DFT results

Crystal, Symmetry, System, Functional, Result
Sc2GeTe, P3m1, P3m1 order with 25% unlike pairs, DFT (PBEsol), "near-Fermi-level density of states (DOS, window half-width ≈ 0.4 eV) 0.516 states/eV per atom; energy difference ΔE with respect to the P63/mmc ordered configuration 130.8 meV/atom"
trigonal niobium molybdenum chromium nitride NbMo2CrN4, P3m1, -, DFT (PBEsol), mean atomic volume 9.5 Å^3/atom
Cd4Hg3S6Se, R3m, -, r2SCAN meta-GGA, conduction-band effective mass 0.06 m_0
orthorhombic Nb2TiTa5 intermetallic, Imm2, -, r2SCAN meta-GGA, calculated E_g 0.00 eV